Computed values

Task: estimate the r2SCAN+rVV10 result for the band of the rock of CH3 bonded to C (2 modes per cell) at the reacting site after the step O-H* + Ru(EtCp)(dmpd) → O-Ru(EtCp)* + Hdmpd (dmpd = 2,4-dimethylpentadienyl) on hydroxylated α-cristobalite SiO2(101) (single silanols, 4.9 OH/nm²) (1.6 nm² cell) (remark: the product may have lower forms).
Answer: contribution of the assigned motion to the band 40 %

Q: What does r2SCAN+rVV10 give for the band of the rock of CH2 bonded to C and N (mixed with the rock of CH3 bonded to C; 3 modes per cell) at the reacting site after the step Si-H* + Hf(NEtMe)4 → Si-Hf(NEtMe)3* + HNEtMe on hydrogen-terminated silicon (111) with one hydrogen atom on every surface atom (1.2 nm² cell) (remark: the product may have lower forms)?
A: The contribution of the assigned motion to the band is 46 %.